Simulation summary

PET-OMat-S (machine-learned potential) run on Pd3MgO6 (Cmmm, #65) finished: polycrystalline shear modulus in the Voigt-Reuss-Hill approximation = 69.43 GPa, Young's modulus (Voigt–Reuss–Hill average) = 183.1 GPa, VRH Poisson's ratio = 0.318, v_L (polycrystal) = 6.350 km/s, polycrystalline shear wave velocity = 3.279 km/s, Debye temperature from elastic constants = 487.0 K
PET-MAD-S 1.6 (machine-learned potential) run on ZrWSn2Se3S5 (P1) finished: polycrystalline shear modulus in the Voigt-Reuss-Hill approximation = 23.24 GPa, Young's modulus (Voigt–Reuss–Hill average) = 57.44 GPa, VRH Poisson's ratio = 0.236, v_L (polycrystal) = 3.632 km/s, polycrystalline shear wave velocity = 2.135 km/s, Debye temperature from elastic constants = 241.9 K